DFT results

When a neutral C atom on As's site in clean GaAs(001)-c(4×4)α (1.28 nm² cell) is calculated with rev-vdW-DF2//r2SCAN+rVV10 (remark: r2SCAN+rVV10 missed its lab check; may include the trapping of the dopant's carrier), the segregation energy from the eighth atomic layer to the sixth atomic layer (negative if favourable) is 0.01 eV.